{"formula": "CsCuK₄O₂S", "sg": "P4/mmm", "xc": "PBEsol", "calculated smallest direct gap [eV]": 1.263}
{"formula": "AsCs₅CuSb", "sg": "R3m", "xc": "PET-OMat-S (machine-learned potential)", "volume [Å³/atom]": 43.3}
{"formula": "CNNb₄", "sg": "P-3m1", "xc": "BEEF-vdW", "remark": "without LO-TO splitting", "highest zone-center phonon frequency [cm-1]": 608}
{"formula": "niobium (Nb)", "sg": "Fddd", "case": "+1.5% biaxial strain in the (010) plane, other dimensions held", "xc": "GFN1-xTB (tight binding)", "remark": "doubtful: it relaxed to a cell whose proportions differ from the given one's by over 8%", "lowest optical phonon at the zone centre (negative if imaginary) [cm⁻¹]": 36.44}
{"formula": "ScInNb2S8", "sg": "P2", "xc": "HSE06", "highest zone-centre vibration of the computed cell [cm⁻¹]": 415.1}
{"formula": "NiAs-type barium oxide", "sg": "P6₃/mmc", "case": "+1% biaxial strain in the (10-10) plane", "experiment": "unstrained BaO (NaCl type, Fm-3m): smallest direct gap = 3.98 eV (single crystal, 2 K, direct gap at X point)", "xc": "HSE06", "calculated smallest direct gap [eV]": 3.804}
{"formula": "Hf2WCu", "sg": "P4/mmm", "xc": "vdW-DF-C09", "formation energy [eV/atom]": -0.04}
{"formula": "intermetallic V₂Al", "sg": "I4/mmm", "xc": "r2SCAN", "elastic Debye temperature [K]": 600.3}
{"formula": "Ge₂S₃SeSn₂", "sg": "R3m", "case": "+2.25% shear strain between [1-100] and [0001]", "xc": "r2SCAN", "remark": "doubtful: it relaxed to a cell whose proportions differ from the given one's by over 8%", "energy relative to the unstrained cell [meV/atom]": 0.963, "shear stress [GPa]": 0.562}
{"formula": "intermetallic CaNiSn", "sg": "P4/nmm", "xc": "r2SCAN", "volume [Å³/atom]": 22.4}
{"formula": "intermetallic Y₆Zn₃Al₂Ga", "sg": "Immm", "xc": "HSE06", "volume [Å³/atom]": 23.1}
{"formula": "SrMg₂S₃ (strontium magnesium sulfide)", "sg": "P-3m1", "xc": "PBEsol", "lowest optical phonon at the zone centre (negative if imaginary) [cm⁻¹]": 105.3, "mean electronic relative permittivity": 5.482, "mean lattice thermal conductivity at 300 K [W/(m K)]": 4.311, "lattice thermal conductivity across the c axis at 300 K [W/(m K)]": 4.591, "lattice thermal conductivity along the c axis at 300 K [W/(m K)]": 3.751, "mean lattice thermal conductivity at 300 K with a single isotope of each element [W/(m K)]": 4.373}
{"formula": "cubic double perovskite MnO₆Sr₂Te", "xc": "r2SCAN", "remark": "not the ground state", "highest zone-centre vibration of the computed cell [cm⁻¹]": 710.8, "largest spin moment on one atom [μB]": 4.277}
{"formula": "intermetallic ZrCuInAl", "sg": "Pmmm", "xc": "PET-MAD-S 1.6 (machine-learned potential)", "volume [Å³/atom]": 17.6}
{"formula": "intermetallic YPd", "sg": "Cmcm", "xc": "r2SCAN+SOC", "volume [Å³/atom]": 22.3}
{"formula": "intermetallic HfTa", "sg": "Fd-3m", "xc": "PBEsol", "density [g/cm³]": 15.52, "mean distance to the nearest neighbour [Å]": 2.923, "lattice constant a [Å]": 6.751, "mean distance from the Ta site to its 8 nearest neighbours [Å]": 2.923}